DFT results

AlGaBAs3 in C2221, Hg substitutional on B, 1/4 substitution
functional: MACE-MPA-0+D3(BJ) (machine-learned potential)
ΔE_sub: 0.4 eV

MoP2 in P63/mmc, Nb substitutional on Mo, 1/8 substitution
functional: PET-OMat-S (machine-learned potential)
ΔE_sub: -0.3 eV

SnSi2Ge3 in P3m1, vanadium substitutional on Sn, 1/4 substitution
functional: GGA-PBE
remark: doubtful
ΔE_sub: 1.3 eV

VMoS4 in P-6m2, As substitutional on S (next to 3 Mo), 1/16 substitution
functional: PBE+D3(BJ)
ΔE_sub: 1.9 eV

FeTi in Pm-3m, Ru substitutional on Fe, 1/16 substitution
functional: GGA-PBEsol
ΔE_sub: -0.4 eV

rock-salt RbH in Fm-3m, Ba substituting for Rb, 1 in 27
functional: MACE-MPA-0 (machine-learned potential)
ΔE_sub: -0.7 eV

pyrite-type RhTe2, I substitutional on Te, 1/16 substitution
functional: AM05
remark: doubtful: it includes the strain energy of another functional's geometry
ΔE_sub: 0.8 eV

K2PtCl4 in P4/mmm, Se substituting for Cl, 1 in 16
functional: GGA-PBE
ΔE_sub: 2.0 eV